ScTiAl6 (P4/mmm), Ga(Al) defect (next to 8 Al, 2 Sc and 2 Ti), 1 in 24; r2SCAN meta-GGA; ΔE_sub: -0.01 eV
K2NiF4-type Ba2ZrO4, Sr(Ba) defect, 1 in 10; MACE-MPA-0 (machine-learned potential); ΔE_sub: 0.02 eV
Li2UN2 (P-3m1), P substituting for N, 1 in 18; PET-OMat-S (machine-learned potential); ΔE_sub: 1.70 eV
β-InSe (P6_3/mmc), Mn(In) defect, 1 in 16; HSE06+D3(BJ) (remark: doubtful: it includes the strain energy of another functional's geometry); ΔE_sub: 0.28 eV
ordered Sn0.4375Si0.5625 (Cm), B(Si) defect (site 3 of 9), 1 in 27; DFT-LDA (remark: doubtful: it includes the strain energy of another functional's geometry); ΔE_sub: 0.71 eV
RuPdGa2 (Fm-3m), Au substituting for Ru, 1 in 8; r²SCAN+rVV10; ΔE_sub: 1.09 eV
CaIrFeGe2 (I-4m2), Ba(Ca) defect, 1 in 5; r²SCAN+rVV10 (remark: doubtful: it includes the strain energy of another functional's geometry); ΔE_sub: 0.91 eV
normal spinel MgAl2O4, Zn(Al) defect, 1 in 16; DFT (PBEsol); ΔE_sub: 6.09 eV
Na2NiH4 (I4/mmm), Zn(Ni) defect, 1 in 9; rMS-RPBEl (remark: doubtful: it includes the strain energy of another functional's geometry); ΔE_sub: 0.61 eV
TeO3, Cl(O) defect in a sheet, 1 in 24; PBEsol+D3(BJ) (remark: doubtful: it includes the strain energy of another functional's geometry); ΔE_sub: 1.78 eV
Ti2InN MAX phase, Hf(Ti) defect, 1 in 16; HSE06 hybrid DFT (remark: doubtful: the cell isn't fully relaxed); ΔE_sub: 0.38 eV
Mn5Si3-type Zr5Si3 (P6_3/mcm), Ga(Si) defect, 1 in 12; PET-OMat-S (machine-learned potential); ΔE_sub: 0.83 eV
V7Ge (Pm-3), Al substituting for Ge, 1 in 4; DFT-LDA (remark: doubtful: it includes the strain energy of another functional's geometry); ΔE_sub: 1.02 eV
In4P3As (Pmm2), Se substituting for As, 1 in 4; HSE06 hybrid DFT; ΔE_sub: 0.49 eV
PtTeCl2 (P2_1/m), Sb(Pt) defect, 1 in 8; vdW-DF-cx (remark: doubtful: it includes the strain energy of another functional's geometry); ΔE_sub: 0.34 eV
CaMgAg4 (F-43m), Cd(Mg) defect, 1 in 4; HSE06 hybrid DFT (remark: doubtful: it includes the strain energy of another functional's geometry); ΔE_sub: 0.00 eV
A15 Nb3Ir, Cu(Ir) defect, 1 in 8; vdW-DF3-opt1 (remark: doubtful: it includes the strain energy of another functional's geometry); ΔE_sub: 2.01 eV
FeNi5P (P4/mmm), Co(Fe) defect, 1 in 4; r²SCAN+rVV10 (remark: doubtful: it includes the strain energy of another functional's geometry); ΔE_sub: 0.54 eV
r-BN (R3m), C(N) defect, 1 in 32; HSE06 hybrid DFT (remark: doubtful: it includes the strain energy of another functional's geometry); ΔE_sub: 4.37 eV
Pd3In (Pm-3m), Re(Pd) defect, 1 in 24; r2SCAN meta-GGA (remark: doubtful); ΔE_sub: 2.25 eV
Si2GeSn (P3m1), Sb substituting for Sn (next to 3 Ge and 1 Si), 1 in 12; MS1 (remark: doubtful: it includes the strain energy of another functional's geometry); ΔE_sub: 0.62 eV
InGa6As7 (R3), Sb(As) defect (site 2 of 3), 1 in 14; HSE06 hybrid DFT (remark: doubtful: it includes the strain energy of another functional's geometry); ΔE_sub: 0.67 eV
L21 NbCo2Al, Ga(Al) defect, 1 in 8; optPBE-vdW (remark: doubtful: it includes the strain energy of another functional's geometry); ΔE_sub: 0.48 eV
SnSb4Te7 (P-3m1), Ge(Sb) defect (site 1 of 2), 1 in 12; vdW-DF-cx (remark: doubtful: it includes the strain energy of another functional's geometry); ΔE_sub: -0.04 eV
TlCu2BiCl6 (R-3), Sb substituting for Bi, 1 in 4; r2SCAN meta-GGA; ΔE_sub: 0.72 eV
Zr2TiGeO8 (C222), Nb(Ti) defect, 1 in 4; HSE06 hybrid DFT (remark: doubtful: it includes the strain energy of another functional's geometry); ΔE_sub: 2.22 eV
ordered CdS0.5Se0.5 (P-4m2), P(Se) defect, 1 in 8; PET-OMat-S (machine-learned potential); ΔE_sub: 1.76 eV
NiAs-type AlAs, Cd(Al) defect, 1 in 24; PET-MAD-S 1.6 (machine-learned potential); ΔE_sub: 0.83 eV
Ba2Cu4GeSb3 (C222), Bi(Sb) defect (4-fold site), 1 in 9; r²SCAN+SOC (remark: doubtful: it includes the strain energy of another functional's geometry); ΔE_sub: 0.50 eV
LaSF (P-6m2), Se(F) defect, 1 in 18; MS1 (remark: doubtful: it includes the strain energy of another functional's geometry); ΔE_sub: 7.16 eV
NbNi5 (F-43m), Mo(Nb) defect, 1 in 4; optB88-vdW (remark: doubtful: it includes the strain energy of another functional's geometry); ΔE_sub: 1.20 eV
Hf2Co12Si7 (P-6), Fe substituting for Co (4-fold site), 1 in 24; DFT (PBEsol) (remark: doubtful); ΔE_sub: 0.32 eV